gas-phase dissociative ionization e⁻ + LuMe3 → LuMe2 + CH3⁺ + 2 e⁻ / B2GP-PLYP-D3(BJ)//ωB97X-D3(BJ) (remark: not checked against measurements) / thermochemical threshold energy at 0 K 12.51 eV
gas-phase electron-impact dissociative ionization BHF + e⁻ → F⁺ + BH + 2e⁻ / PBE0-D3(BJ)//ωB97X-D3(BJ) (remark: not checked against measurements) / thermochemical threshold energy at 0 K 23.99 eV